DFT results

We ran HSE06 on Al-site In in luzonite Ga3AlAs4 (chemically ordered alloy, elemental reservoirs (Δμ_i = 0 for all species)) (remark: not checked against measurements) and found that its energy of defect formation with the Fermi level at the gap centre is 0.73 eV, its equilibrium charge state for a mid-gap Fermi level is 0.00 e and its energy of formation for net charge 0 with the electron chemical potential at the VBM is 0.73 eV.
When an interstitial Ag atom in 1T-hafnium disulfide (P-3m1) (using elemental reference phases for the atomic chemical potentials) is calculated with r2SCAN+rVV10 with HSE06 band edges (remark: a lower state may be missing; not checked against measurements), the energy of defect formation with the Fermi level at the gap centre is 0.05 eV and the equilibrium charge state for a mid-gap Fermi level is 1 e.
When Ti-site Pb in tausonite (strontium titanate) (using elemental reference phases for the atomic chemical potentials) is calculated with HSE06 (remark: a hybrid suits this metal reservoir poorly; not checked against measurements), the energy of defect formation with the Fermi level at the gap centre is 8.61 eV, the equilibrium charge state for a mid-gap Fermi level is 0.00 e, the energy of formation for net charge 0 with the electron chemical potential at the VBM is 8.61 eV and the energy of formation for net charge -2 with the electron chemical potential at the VBM is 14.69 eV.
We ran rev-vdW-DF2 with HSE06 band edges on an interstitial Mn atom in monoclinic tungsten trioxide (WO3) (P2_1/c) (using elemental reference phases for the atomic chemical potentials) (remark: a lower state may be missing; not checked against measurements) and found that its energy of defect formation with the Fermi level at the gap centre is -4.72 eV and its equilibrium charge state for a mid-gap Fermi level is 4 e.
When Zn-site Cr in tetragonal Mg1 Se2 Zn1 (P-4m2) (chemically ordered alloy, elemental reservoirs (Δμ_i = 0 for all species)) is calculated with rev-vdW-DF2 with HSE06 band edges (remark: not checked against measurements), the energy of defect formation with the Fermi level at the gap centre is 1.69 eV and the equilibrium charge state for a mid-gap Fermi level is 0.00 e.
We ran rev-vdW-DF2 with HSE06 band edges on Mg-site Co in cubic Mg1 Se8 Zn7 (F-43m) (chemically ordered alloy, elemental reservoirs (Δμ_i = 0 for all species)) (remark: not checked against measurements) and found that its energy of defect formation with the Fermi level at the gap centre is 2.65 eV and its equilibrium charge state for a mid-gap Fermi level is 0.00 e.
When Cu on Ge's site in Ge4Se3S (P-1) (an ordered alloy, on the 2i site with 1 S + 2 Se neighbours at a mean 2.53 Å, with the pure elements as reservoirs) is calculated with HSE06 (remark: not checked against measurements), the energy of defect formation with the Fermi level at the gap centre is -0.15 eV.
We ran rev-vdW-DF2 with HSE06 band edges on Si-site Bi in tetragonal hafnium silicate (HfSiO4) (I4_1/amd) (using elemental reference phases for the atomic chemical potentials) (remark: not converged with the cell's size; not checked against measurements) and found that its energy of defect formation with the Fermi level at the gap centre is 9.03 eV and its equilibrium charge state for a mid-gap Fermi level is -1 e.